DFT results

## FrYMnTe3 (Cmcm)
r2SCAN+rVV10 results
net spin moment: 0.00 μB per atom

## Mn(AsF6)2 (I-42d)
r2SCAN+U results
Bader partial charge averaged over Mn sites: 1.73 e
Bader partial charge averaged over As sites: 3.26 e
Bader partial charge averaged over F sites: -0.69 e

## K2C5O9N8 (P-1)
DFT-r2SCAN results
nearest-neighbour O–N distance: 1.21 Å
nearest-neighbour C–N distance: 1.31 Å
distance between nearest nitrogen atoms: 1.34 Å
nearest-neighbour C–O distance: 1.36 Å
nearest-neighbour K–O distance: 2.68 Å

## CuMn2(PO4)2 (P-1)
r2SCAN+U results
Bader partial charge averaged over Cu sites: 1.24 e
Bader partial charge averaged over Mn sites: 1.61 e
Bader partial charge averaged over P sites: 3.87 e
Bader partial charge averaged over O sites: -1.52 e

## HoPd3S4 (Pm-3n)
DFT-r2SCAN results
DOS at E_F: 0.42 per eV per atom

## Tl3Tm2ScS6 (C2/m)
DFT-r2SCAN results
n(Tl 6s) per atom summed over filled states: 1.9
mean energy of the filled thallium 6s states measured from the valence band edge: -4.78 eV
n(Tl 6p) per atom summed over filled states: 0.9
n(Tm 5d) per atom summed over filled states: 1.8
n(Sc 3d) per atom summed over filled states: 1.6
n(S 3p) per atom summed over filled states: 4.7

## CrB-type YCo
DFT-r2SCAN results
largest sphere-integrated spin magnetisation: 1.48 μB

## ScNiIrSi3 (I4/mmm)
DFT-r2SCAN results
Bader partial charge averaged over Sc sites: 1.66 e
Bader partial charge averaged over Ni sites: -1.20 e
Bader partial charge averaged over Ir sites: -1.66 e
Bader partial charge averaged over Si sites: 0.40 e

## ScGaO3 (R-3)
DFT-r2SCAN results
energy separation between the two highest valence bands: 0.06 eV

## CsTaBr6 (F-43m)
r2SCAN+rVV10 results
Bader volume averaged over Cs sites: 36.1 Å³
Bader volume averaged over Ta sites: 12.1 Å³
Bader volume averaged over Br sites: 37.5 Å³

## Mn2Ni9In (P4/mmm)
DFT-r2SCAN results
orbital-resolved DOS at E_F for Mn 3d (eV⁻¹ per Mn atom): 0.26
orbital-resolved DOS at E_F for Ni 3d (eV⁻¹ per Ni atom): 0.51
orbital-resolved DOS at E_F for In 5s (eV⁻¹ per In atom): 0.080
orbital-resolved DOS at E_F for In 5p (eV⁻¹ per In atom): 0.23

## La6CN3F2 (C2/m)
DFT-r2SCAN results
nearest-neighbour La–N distance: 2.52 Å
nearest-neighbour La–C distance: 2.65 Å
nearest-neighbour La–F distance: 2.74 Å

## Lu3ScO6 (R-3)
r2SCAN shifted to the HSE06 gap results
long-wavelength refractive index: 1.94
electronic contribution to the dielectric constant: 3.78
n(589 nm): 1.97
birefringence in the long-wavelength limit: 0.004
birefringence at a wavelength of 589 nm: 0.004
V_d: 47

## Na(H2SO4)3(HSO4) (P1)
r2SCAN+rVV10 results
Bader partial charge averaged over Na sites: 0.91 e
Bader partial charge averaged over H sites: 0.68 e
Bader partial charge averaged over S sites: 4.06 e
Bader partial charge averaged over O sites: -1.37 e

## Ca2Ir3PdAs4 (P-4m2)
DFT-r2SCAN results
volume per atom: 18.4 Å³/atom

## Y12Ni6Pt (Im-3)
DFT-r2SCAN results
on-site magnetic moment m_Y: 0.07 μB
on-site magnetic moment m_Ni: 0.09 μB
on-site magnetic moment m_Pt: 0.04 μB